| formula | space group | functional | remark | net magnetic moment [μB per atom] |
|---|---|---|---|---|
| ZrNbMoS5 | P3 | r2SCAN+rVV10 | the magnetic order is undecided | 0.0 |
| B1 CoC | - | r2SCAN+rVV10 | - | 0.2 |
| K3Fe2GaO6 | P21 | r2SCAN | - | 0.0 |
| AlC3N5 | Pnma | r2SCAN+rVV10 | - | 0.0 |
| InThMo2N5 | R3 | r2SCAN | - | 0.0 |
| SrRu2SiBi2 | P-1 | r2SCAN | - | 0.0 |
| Li27Cr4N16 | I-43m | PBEsol | - | 0.1 |
| Cu2PSe4F | P-1 | r2SCAN+rVV10 | - | 0.0 |
| ScGe3Te | P-3m1 | r2SCAN | - | 0.0 |
| Be5BO5N | P3m1 | r2SCAN | - | 0.0 |
| MnFe3In4O12 | P-6m2 | r2SCAN+U | - | 0.0 |
| YBiIn2O6 | P31m | r2SCAN+rVV10 | - | 0.0 |
| Fe2CrVO6 | R3 | r2SCAN+U | - | 0.5 |
| In2Se3 | Cm | r2SCAN+rVV10 | - | 0.0 |
| Pt4Ge | P4/mmm | r2SCAN | the magnetic order is undecided | 0.1 |
| Ni3Fe6TeO15 | R3c | r2SCAN+U | - | 0.0 |
| La5In3 | P63/mcm | r2SCAN | the magnetic order is undecided | 0.3 |
| Sn2VO6 | Pnma | r2SCAN+U+rVV10 | the magnetic order is undecided | 0.1 |
| Ag5PO4 | I-4 | r2SCAN+rVV10 | - | 0.0 |
| Ge5OSe4 | Pnma | r2SCAN+rVV10 | - | 0.0 |
| FeN | F-43m | r2SCAN | - | 0.0 |
| Cu2CoO2 | Cccm | r2SCAN+U | - | 0.0 |
| Sn2SiTe6 | P-1 | r2SCAN+rVV10 | - | 0.0 |
| Li6LaAs3 | P31m | r2SCAN | - | 0.0 |
| NaMn3CrSe5 | Ama2 | HSE06 | - | 0.0 |
| Sc3In2N5 | P4/nmm | r2SCAN | - | 0.0 |
| Zr3(P2S6)2S2 | C2/m | r2SCAN+rVV10 | - | 0.0 |
| RhOF | Pnma | r2SCAN | - | 0.0 |
| Ca4Y2Mn3Al9 | C2/m | r2SCAN | - | 0.0 |
| CsCl-type NiIn | - | r2SCAN | - | 0.0 |
| Cu5O4F | P-1 | HSE06 | - | 0.0 |
| CsRb2AuPb2Sn2 | Pmmn | r2SCAN+rVV10 | - | 0.0 |